Simulation summary

Formula; Space group; Functional; G [GPa]; E [GPa]; ν; D_calc [g/cm^3]; Inverse volume compressibility [GPa]; A_U; observed
Al4PtPd3Sr2; P-4m2, tetragonal; DFT (r2SCAN); 23.2; 64.1; 0.38; 6.62; 88.7; 1.4; -
molybdenyl nitrate; P21/c, monoclinic; r2SCAN+rVV10; 6.0; 15.2; 0.28; 2.89; 10.4; 2.5; -
Ba6RhAg; R-3; DFT (r2SCAN); 5.8; 15.0; 0.29; 4.14; 12.1; 1.5; -
GaFeMnTa; F-43m, cubic; DFT (r2SCAN); 57.7; 154; 0.34; 10.6; 156; 4.4; -
AsP3; Cm, monoclinic; r2SCAN+rVV10; 26.7; 62.7; 0.18; 3.08; 17.4; 9.2; -
ZnInGa3; I4mm; DFT (r2SCAN); 18.7; 50.7; 0.35; 6.65; 56.4; 0.74; -
C12H8N4Nd2O14; C2/c; r2SCAN+rVV10; 14.2; 36.4; 0.28; 2.60; 24.1; 4.0; -
chromium gallium carbide; R3m, rhombohedral; DFT (r2SCAN); 108; 259; 0.20; 6.76; 144; 0.05; "Cr2GaC (MAX phase, P63/mmc): bulk modulus = 188 GPa; Cr2GaC (P63/mmc): density = 6.81 g/cm³ (theoretical density from lattice parameters)"
Al3NiFe2; Pmmm, orthorhombic; DFT (r2SCAN); 77.4; 195; 0.26; 5.61; 131; 2.7; -
Zn2Cu2Ba; C2/c, monoclinic; DFT (r2SCAN); 11.9; 32.9; 0.39; 6.18; 43.6; 5.7; -
Sr3Lu4O9; R32; DFT (r2SCAN); 57.5; 150; 0.30; 7.50; 126; 0.43; -
Mg4YCa5; Pmmm, orthorhombic; DFT (r2SCAN); 15.4; 38.6; 0.26; 1.97; 26.6; 3.0; -